First-principles data

Q: What does DFT (r2SCAN) give for the N-Al pair (N_O–Al_Hf) in monoclinic HfO2 (ground-state configuration in each charge state) (remark: not checked against measurements)?
A: The lowest principal value of the elastic dipole (positive if it expands the crystal) (charge +2, Fermi level at the valence band top) is -7.3 eV, the middle principal value of the elastic dipole (positive if it expands the crystal) (charge +2, Fermi level at the valence band top) is 1.3 eV and the highest principal value of the elastic dipole (positive if it expands the crystal) (charge +2, Fermi level at the valence band top) is 3.8 eV.

Q: What does hybrid DFT (HSE06) give for a Fe-on-Al substitution (Fe_Al) in α-Al2O3 in R-3c (ground-state configuration in each charge state) (remark: the supercell may bias an open shell's anisotropy; not checked against measurements)?
A: The lowest principal value of the elastic dipole (positive if it expands the crystal) (charge +1, Fermi level at the valence band top) is -3.1 eV, the middle principal value of the elastic dipole (positive if it expands the crystal) (charge +1, Fermi level at the valence band top) is -1.2 eV and the highest principal value of the elastic dipole (positive if it expands the crystal) (charge +1, Fermi level at the valence band top) is 6.2 eV.